{"formula": "underdense amorphous InGaZnO4 of density 5.53 g/cm³", "case": "O atom (bonded to 1 In, 1 Ga and 1 Zn; 3.97 Å from the defect) at an O vacancy (charge 0; the missing O was bonded to 3 In and 1 Ga; nearest metals In at 2.2 Å, Ga at 2.2 Å, In at 2.4 Å, In at 2.8 Å and In at 3.0 Å)", "xc": "r²SCAN", "remark": "such values missed their lab check; a learned potential made the glass", "quadrupole coupling C_Q of ¹⁷O [MHz]": 4.50, "field-gradient asymmetry η": 0.66}